r²SCAN predicts that substitutional sulfur on the oxygen site in baddeleyite-type HfO2 (on O bonded to 3 Hf at 2.08 Å on average, magnetization 1 μB per cell at charge +3 and 0 μB per cell at charge +2) (remark: it has rearranged away from the named sites; one charge is never the lowest (negative U); from an extrapolated curve; such barriers missed their lab check, and real ones can be far lower) has an activation barrier for capture of an electron at charge +3, Marcus model of 2.46 eV.